a free-standing (112) film of 8 cation layers cut from tetragonal (P42/nmc) ZrO2, indexed on a 3.6 × 3.6 × 5.2 Å cell, with 2 × (O replaced by 2 F) on each face per 37 Å² cell / r2SCAN+rVV10 (remark: the same calculation in HSE06 missed its lab check; the k-mesh can miss a band edge) / ionisation energy (from the bulk band edge, mean of both faces): 9.45 eV
dissociative electron attachment to gas-phase HN3 yielding H⁻ and NNN, parent molecule: hydrazoic acid / PBE0-D3(BJ)//ωB97X-D3(BJ) (remark: not checked against measurements) / thermochemical threshold energy at 0 K: 3.11 eV
anatase TiO2, diffusion of O-site C via O vacancies, path: the lowest for long-range travel along one line, charge 0 / r2SCAN (remark: not checked against measurements) / migration barrier: 2.04 eV
alpha-GaN, Ga_N center, charge +3, spin 1/2, about Cs symmetry, nucleus: N with 4 Ga at 1.89 to 1.97 Å, 4.21 Å from the atom with the most spin / DD-PBE0 on HSE06 geometries (remark: this charge is never the stable one) / isotropic ¹⁴N hyperfine coupling a: 3.54 MHz / axial ¹⁴N hyperfine coupling b (A∥ = a + 2b): 0.75 MHz / quadrupole coupling eQVzz/h of ¹⁴N: 0.55 MHz / net spin on the atom (in its Voronoi cell): 0.015 electrons